crystal & symmetry & system & method & first bright exciton energy (based on the HSE06 gap) [eV] \\
\hline
orthorhombic MgSiN2 & Pna21 & gap: HSE06 & the Bethe-Salpeter equation (on r2SCAN's bands, from HSE06's gap) & 5.79 \\
wolframite InTaO4 & P2/c & gap: HSE06 & the Bethe-Salpeter equation (on r2SCAN's bands, from HSE06's gap) & 4.89 \\
B1 SrO & - & gap: HSE06 & the Bethe-Salpeter equation (on r2SCAN's bands, from HSE06's gap) & 4.38 \\
tetragonal Rb2(N3)Br & P4/mbm & gap: HSE06 & the Bethe-Salpeter equation (on r2SCAN's bands, from HSE06's gap) & 4.70 \\
trigonal Mg2ZnO3 & P-3m1 & gap: HSE06 & the Bethe-Salpeter equation (on r2SCAN's bands, from HSE06's gap) & 4.96 \\
Sr3Ga2O6 & P21 & gap: HSE06 & the Bethe-Salpeter equation (on r2SCAN's bands, from HSE06's gap) & 4.24 \\
Lu2Zr2O7 & C2/m & gap: HSE06 & the Bethe-Salpeter equation (on r2SCAN's bands, from HSE06's gap) & 5.22 \\
orthorhombic MgGeN2 & - & gap: HSE06 & the Bethe-Salpeter equation (on r2SCAN's bands, from HSE06's gap) & 4.02 \\